First-principles data

| Formula | Symmetry | Case | Functional | Magnesium-25 quadrupole coupling constant eQV_zz/h [MHz] | Electric field gradient asymmetry parameter | Site spin magnetisation (Voronoi-cell integration) [electrons] | s-orbital spin population in the atom's PAW sphere [electrons] | net p-electron spin within the atom's projector augmented-wave sphere [electrons] | d-orbital spin population in the atom's PAW sphere [electrons] |
|---|---|---|---|---|---|---|---|---|---|
| MgO | Fm-3m, No. 225 | N dopant on an O site neighboring a N dopant on an O site, charge +3, spin 1/2, about C2v symmetry, nucleus: Mg with 4 O at 1.89 to 2.11 Å and 2 N at 1.98 to 2.54 Å, 2.54 Å from the atom with the most spin, mean of 2 alike | HSE06 hybrid DFT | -5.96 | 0.56 | 0.025 | 0.005 | 0.007 | 0.005 |